With r2SCAN, we obtain for BaRhP2O8 (C2/m) a V_zz(Ba) of -14.2 ×10²¹ V/m², a barium electric field gradient (EFG) asymmetry parameter of 0.18, a Ba quadrupolar coupling constant C_Q (absolute value) of 80.8 MHz, a position of the highest-frequency peak in the barium NQR spectrum of 40.6 MHz, a V_zz(Rh) of -7.61 ×10²¹ V/m² and a rhodium electric field gradient (EFG) asymmetry parameter of 0.50.
Calculations on Cd5Zr2Li (I4/mmm) with r2SCAN yield a V_zz(Li) of 0.01 ×10²¹ V/m², a V_zz(Zr) of 3.94 ×10²¹ V/m², a zirconium electric field gradient (EFG) asymmetry parameter of 0.02, a Zr quadrupolar coupling constant C_Q (absolute value) of 16.8 MHz and a position of the highest-frequency peak in the zirconium NQR spectrum of 5.03 MHz.
Calculations on double perovskite TaCrCa2O6 with r2SCAN+U yield a V_zz(Ca) of -2.13 ×10²¹ V/m², a calcium electric field gradient (EFG) asymmetry parameter of 0.30, a Ca quadrupolar coupling constant C_Q (absolute value) of 2.10 MHz, a position of the highest-frequency peak in the calcium NQR spectrum of 0.446 MHz, a V_zz(Cr) of -0.31 ×10²¹ V/m² and a chromium electric field gradient (EFG) asymmetry parameter of 0.40.
With r2SCAN, we obtain for Au5Sc4La (P4/mmm) a V_zz(La) of -17.6 ×10²¹ V/m², a lanthanum electric field gradient (EFG) asymmetry parameter of 0.00, a La quadrupolar coupling constant C_Q (absolute value) of 87.6 MHz and a position of the highest-frequency peak in the lanthanum NQR spectrum of 18.8 MHz.
With r2SCAN, we obtain for Li4BeH6 (Cc) a V_zz(Be) of 0.095 ×10²¹ V/m², a beryllium electric field gradient (EFG) asymmetry parameter of 0.67, a Be quadrupolar coupling constant C_Q (absolute value) of 0.122 MHz and a position of the highest-frequency peak in the beryllium NQR spectrum of 0.065 MHz.
Calculations on Y2ZrRu (Imm2) with r2SCAN yield a V_zz(Zr) of 7.55 ×10²¹ V/m², a zirconium electric field gradient (EFG) asymmetry parameter of 0.18, a Zr quadrupolar coupling constant C_Q (absolute value) of 32.1 MHz, a position of the highest-frequency peak in the zirconium NQR spectrum of 9.58 MHz, a V_zz(Ru) of -11.3 ×10²¹ V/m² and a ruthenium electric field gradient (EFG) asymmetry parameter of 0.52.
With r2SCAN+rVV10, we obtain for PdCsCl3 (Ibam) a V_zz(Cs) of 5.64 ×10²¹ V/m², a cesium electric field gradient (EFG) asymmetry parameter of 0.55, a Cs quadrupolar coupling constant C_Q (absolute value) of 0.468 MHz and a position of the highest-frequency peak in the cesium NQR spectrum of 0.097 MHz.
Calculations on WEuRaKO6 (F-43m) with r2SCAN yield a V_zz(K) of -0.026 ×10²¹ V/m², a potassium electric field gradient (EFG) asymmetry parameter of 0.00, a K quadrupolar coupling constant C_Q (absolute value) of 0.039 MHz, a position of the highest-frequency peak in the potassium NQR spectrum of 0.019 MHz, a V_zz(Ra) of -0.59 ×10²¹ V/m² and a radium electric field gradient (EFG) asymmetry parameter of 0.00.
With r2SCAN+U, we obtain for InCeCs2Br6 (Pmmn) a V_zz(Cs) of -2.34 ×10²¹ V/m², a cesium electric field gradient (EFG) asymmetry parameter of 0.77, a Cs quadrupolar coupling constant C_Q (absolute value) of 0.194 MHz, a position of the highest-frequency peak in the cesium NQR spectrum of 0.039 MHz, a V_zz(In) of 1.55 ×10²¹ V/m² and an indium electric field gradient (EFG) asymmetry parameter of 0.81.
With r2SCAN, we obtain for Cu2ScSi3 (C2/m) a V_zz(Sc) of 1.09 ×10²¹ V/m², a scandium electric field gradient (EFG) asymmetry parameter of 0.38, a Sc quadrupolar coupling constant C_Q (absolute value) of 5.77 MHz and a position of the highest-frequency peak in the scandium NQR spectrum of 1.22 MHz.
Calculations on AlCu7 (Fm-3m) with r2SCAN yield a V_zz(Al) of 0.00 ×10²¹ V/m².
Calculations on FeMnBi2O6 (P1) with r2SCAN+U yield a V_zz(Mn) of -3.17 ×10²¹ V/m², a manganese electric field gradient (EFG) asymmetry parameter of 0.79, a Mn quadrupolar coupling constant C_Q (absolute value) of 25.3 MHz, a position of the highest-frequency peak in the manganese NQR spectrum of 6.93 MHz, a V_zz(Fe) of -3.13 ×10²¹ V/m² and an iron electric field gradient (EFG) asymmetry parameter of 0.72.
With r2SCAN, we obtain for Ag4Mg2LaCa (R-3m) a V_zz(Ca) of 0.26 ×10²¹ V/m², a calcium electric field gradient (EFG) asymmetry parameter of 0.00, a Ca quadrupolar coupling constant C_Q (absolute value) of 0.252 MHz, a position of the highest-frequency peak in the calcium NQR spectrum of 0.054 MHz, a V_zz(La) of 3.60 ×10²¹ V/m² and a lanthanum electric field gradient (EFG) asymmetry parameter of 0.00.
Calculations on Cr2MnF8 (I-42m) with r2SCAN+U yield a V_zz(Mn) of 2.88 ×10²¹ V/m², a manganese electric field gradient (EFG) asymmetry parameter of 0.00, a Mn quadrupolar coupling constant C_Q (absolute value) of 23.0 MHz, a position of the highest-frequency peak in the manganese NQR spectrum of 6.90 MHz, a V_zz(Cr) of 1.45 ×10²¹ V/m² and a chromium electric field gradient (EFG) asymmetry parameter of 0.53.
Calculations on AgSeF5 (Pnma) with r2SCAN+rVV10 yield a V_zz(Ag) of 0.66 ×10²¹ V/m², a silver electric field gradient (EFG) asymmetry parameter of 0.07, a V_zz(Se) of -21.2 ×10²¹ V/m² and a selenium electric field gradient (EFG) asymmetry parameter of 0.01.
With r2SCAN, we obtain for CuNiCoHf (Pmmm) a V_zz(Cu) of -1.87 ×10²¹ V/m², a copper electric field gradient (EFG) asymmetry parameter of 0.91, a Cu quadrupolar coupling constant C_Q (absolute value) of 9.93 MHz and a position of the highest-frequency peak in the copper NQR spectrum of 5.61 MHz.
Calculations on AlNS2Cl4 (Pnma) with r2SCAN+rVV10 yield a V_zz(Al) of 0.44 ×10²¹ V/m², an aluminum electric field gradient (EFG) asymmetry parameter of 0.40, an Al quadrupolar coupling constant C_Q (absolute value) of 1.55 MHz, a position of the highest-frequency peak in the aluminum NQR spectrum of 0.451 MHz, a V_zz(N) of -0.32 ×10²¹ V/m² and a nitrogen electric field gradient (EFG) asymmetry parameter of 0.58.
With r2SCAN+U, we obtain for Pt2CoNa2O6 (C2/m) a V_zz(Na) of -0.57 ×10²¹ V/m², a sodium electric field gradient (EFG) asymmetry parameter of 0.17, a Na quadrupolar coupling constant C_Q (absolute value) of 1.44 MHz, a position of the highest-frequency peak in the sodium NQR spectrum of 0.723 MHz, a V_zz(Co) of 11.2 ×10²¹ V/m² and a cobalt electric field gradient (EFG) asymmetry parameter of 0.15.
Calculations on AlGa2Zr2 (P4/mbm) with r2SCAN yield a V_zz(Zr) of -6.20 ×10²¹ V/m², a zirconium electric field gradient (EFG) asymmetry parameter of 0.83, a Zr quadrupolar coupling constant C_Q (absolute value) of 26.4 MHz, a position of the highest-frequency peak in the zirconium NQR spectrum of 7.17 MHz, a V_zz(Ga) of -5.04 ×10²¹ V/m² and a gallium electric field gradient (EFG) asymmetry parameter of 0.42.
Calculations on Pt9ScSb2 (P4/mmm) with r2SCAN yield a V_zz(Sc) of 0.11 ×10²¹ V/m², a scandium electric field gradient (EFG) asymmetry parameter of 0.00, a Sc quadrupolar coupling constant C_Q (absolute value) of 0.610 MHz, a position of the highest-frequency peak in the scandium NQR spectrum of 0.131 MHz, a V_zz(Sb) of 2.65 ×10²¹ V/m² and an antimony electric field gradient (EFG) asymmetry parameter of 0.00.
With r2SCAN, we obtain for Cu3RhSr2Sb4 (P-4m2) a V_zz(Sr) of -1.01 ×10²¹ V/m², a strontium electric field gradient (EFG) asymmetry parameter of 0.38, a Sr quadrupolar coupling constant C_Q (absolute value) of 7.46 MHz, a position of the highest-frequency peak in the strontium NQR spectrum of 1.23 MHz, a V_zz(Rh) of 1.24 ×10²¹ V/m² and a rhodium electric field gradient (EFG) asymmetry parameter of 0.00.
With r2SCAN+rVV10, we obtain for Cs2PoBr2Cl4 (I4/mmm) a V_zz(Cs) of 0.80 ×10²¹ V/m², a cesium electric field gradient (EFG) asymmetry parameter of 0.00, a Cs quadrupolar coupling constant C_Q (absolute value) of 0.067 MHz, a position of the highest-frequency peak in the cesium NQR spectrum of 0.014 MHz, a V_zz(Po) of -20.5 ×10²¹ V/m² and a polonium electric field gradient (EFG) asymmetry parameter of 0.00.
Calculations on Sc3RhAu2 (P4/mmm) with r2SCAN yield a V_zz(Rh) of -1.29 ×10²¹ V/m² and a rhodium electric field gradient (EFG) asymmetry parameter of 0.00.
With r2SCAN, we obtain for Sn3TlSr4 (Pmm2) a V_zz(Tl) of 9.95 ×10²¹ V/m² and a thallium electric field gradient (EFG) asymmetry parameter of 0.12.
With r2SCAN+rVV10, we obtain for C8H7Cl2N3S (P-1) a V_zz(S) of 21.3 ×10²¹ V/m², a sulfur electric field gradient (EFG) asymmetry parameter of 0.46, a S quadrupolar coupling constant C_Q (absolute value) of 35.8 MHz and a position of the highest-frequency peak in the sulfur NQR spectrum of 18.5 MHz.
With r2SCAN, we obtain for Rh2Ti6N (P2_1/c) a V_zz(Rh) of 3.99 ×10²¹ V/m², a rhodium electric field gradient (EFG) asymmetry parameter of 0.34, a V_zz(N) of -0.20 ×10²¹ V/m², a nitrogen electric field gradient (EFG) asymmetry parameter of 0.62, a N quadrupolar coupling constant C_Q (absolute value) of 0.099 MHz and a position of the highest-frequency peak in the nitrogen NQR spectrum of 0.089 MHz.
With r2SCAN+rVV10, we obtain for NbRbOBr2Cl2 (C2) a V_zz(Br) of 20.4 ×10²¹ V/m², a bromine electric field gradient (EFG) asymmetry parameter of 0.36, a Br quadrupolar coupling constant C_Q (absolute value) of 152 MHz, a position of the highest-frequency peak in the bromine NQR spectrum of 77.8 MHz, a V_zz(Cl) of 8.27 ×10²¹ V/m² and a chlorine electric field gradient (EFG) asymmetry parameter of 0.49.
With r2SCAN, we obtain for Zn2Pt5Ni (Pbam) a V_zz(Ni) of 2.92 ×10²¹ V/m², a nickel electric field gradient (EFG) asymmetry parameter of 0.48, a Ni quadrupolar coupling constant C_Q (absolute value) of 11.4 MHz, a position of the highest-frequency peak in the nickel NQR spectrum of 5.94 MHz, a V_zz(Zn) of -1.06 ×10²¹ V/m² and a zinc electric field gradient (EFG) asymmetry parameter of 0.61.
With r2SCAN+U, we obtain for SrNi2TeO6 (R3) a V_zz(Sr) of 8.64 ×10²¹ V/m², a strontium electric field gradient (EFG) asymmetry parameter of 0.00, a Sr quadrupolar coupling constant C_Q (absolute value) of 63.7 MHz, a position of the highest-frequency peak in the strontium NQR spectrum of 10.6 MHz, a V_zz(Te) of 0.39 ×10²¹ V/m² and a tellurium electric field gradient (EFG) asymmetry parameter of 0.00.
Calculations on AgSrGe (P-6m2) with r2SCAN yield a V_zz(Ge) of 10.7 ×10²¹ V/m², a germanium electric field gradient (EFG) asymmetry parameter of 0.00, a Ge quadrupolar coupling constant C_Q (absolute value) of 50.7 MHz and a position of the highest-frequency peak in the germanium NQR spectrum of 8.46 MHz.
Calculations on Ba4SiP4 (P4_2/nmc) with r2SCAN+rVV10 yield a V_zz(P) of 7.06 ×10²¹ V/m² and a phosphorus electric field gradient (EFG) asymmetry parameter of 0.35.
With r2SCAN+U, we obtain for Li4FeNbTe2O12 (P1) a V_zz(Fe) of 1.78 ×10²¹ V/m², an iron electric field gradient (EFG) asymmetry parameter of 0.31, a V_zz(Nb) of -2.20 ×10²¹ V/m², a niobium electric field gradient (EFG) asymmetry parameter of 0.61, a Nb quadrupolar coupling constant C_Q (absolute value) of 17.1 MHz and a position of the highest-frequency peak in the niobium NQR spectrum of 2.75 MHz.